Computed values

| crystal | space group | system | theory | result |
|---|---|---|---|---|
| HgNa₂Pb | Cmcm | - | DFT-r2SCAN | volume 28.8 Å³/atom |
| Ba2In2O5 | Ima2 | - | DFT-r2SCAN | density 6.33 g/cm³; energy above competing phases 1 meV/atom; cohesive energy 4.88 eV/atom |
| CsNa₅S₃ | P4/nmm | - | DFT-r2SCAN | formation energy -1.28 eV/atom |
| S2O3F4 | R3 | - | r2SCAN+D4 | net magnetic moment 0.00 μB/atom |
| Ac₂NiO₆Pd | C2/m | - | r2SCAN+U | theoretical band gap 1.58 eV |
| Rb2Ni2MnSe4 | Fmmm | - | r2SCAN+rVV10 | largest atomic moment 3.58 μB; magnetisation 0.00 T; lead of parallel spins over the best other order -9 meV per magnetic atom |
| CrLiTe₃V | R-3 | transition: Curie | r2SCAN+rVV10 fit to orders, Monte Carlo | Curie temperature by the fit to orders 341 K |
| K4Lu6CdO12 | P2/m | - | DFT-HSE06 | theoretical band gap 4.68 eV |
| CCdN₂ | R-3m | - | HSEsol | theoretical band gap 3.60 eV |
| AcBr₇Sn₂ | C2/c | - | DFT-HSE06 | theoretical least direct gap 3.48 eV |
| SCl3F3 | I-4 | - | r2SCAN+D4 | formation energy -1.03 eV/atom |
| Mn₇O₁₂ | C2/m | - | DFT-r2SCAN | net magnetic moment 0.26 μB/atom |
| H₃Hf₃IrNi₂ | P-1 | - | DFT-r2SCAN | formation energy -0.52 eV/atom |
| CHfTi | F-43m | - | rev-vdW-DF2 | volume 14.9 Å³/atom |
| Ni₅Sm₃Zn | P-3m1 | - | DFT-PBE | shear modulus 34 GPa; Young's modulus 93 GPa |
| NaAgHgO2 | Cmcm | - | r2SCAN+rVV10 | net magnetic moment 0.00 μB/atom |
| Li2Al4O7 | C2/m | - | DFT-r2SCAN | density 3.64 g/cm³; energy above competing phases 92 meV/atom; cohesive energy 5.90 eV/atom |
| K₄Rb₂Te₃ | I4/mmm | - | DFT-r2SCAN | formation energy -1.22 eV/atom |
| SrCuScTe3 | Cmcm | - | r2SCAN+rVV10 | density 5.83 g/cm³; energy above competing phases -10 meV/atom; cohesive energy 4.27 eV/atom |
| LiO₃P | Aem2 | - | r2SCAN0 | net magnetic moment 0.00 μB/atom |
| La₂MnO₄ | I4/mmm | - | r2SCAN+U | formation energy -3.15 eV/atom |
| Ta5WTe2 | Pmma | - | r2SCAN+rVV10 | volume 20.3 Å³/atom |
| HgBr | I4/mmm | - | r2SCAN+rVV10 | net magnetic moment 0.00 μB/atom |
| K₂S₃Sn | C2/m | - | DFT-r2SCAN | net magnetic moment 0.00 μB/atom |
| full-Heusler Co₂GeTi | - | transition: Curie | DFT-PBE | energy of disordered spins above the order 59 meV per spin; share of their size that disordered spins keep 65 %; change of pressure as the spins disorder -1.0 GPa |
| Al₄C₄Ti | P-3m1 | - | DFT-PBE | volume 11.3 Å³/atom |
| Cl₂Mn | Pbcn | - | r2SCAN+U+rVV10 | largest altermagnetic splitting 0.26 eV; mean altermagnetic splitting 0.050 eV; lead of the best altermagnetic order over the best other 9.5 meV per magnetic atom |
| SrMnSn | P4/nmm | - | DFT-r2SCAN | formation energy -0.54 eV/atom |
| CPbSm₃ | Pm-3m | - | DFT-PBEsol | energy to lift an f electron into the empty bands, in the Hubbard-I limit 5.3 eV |
| CsCuF₃ | C2/c | - | DFT-HSE06 | largest atomic moment 0.80 μB; magnetisation 0.12 T; lead of parallel spins over the best other order 0.0 meV per magnetic atom |
| C₅H₂NCl₅ | Cm | spin-unpolarized | r2SCAN+D4 | formation energy -0.08 eV/atom |
| Mg₂P₂O₇·2H₂O | P1 | - | DFT-r2SCAN | volume 8.9 Å³/atom |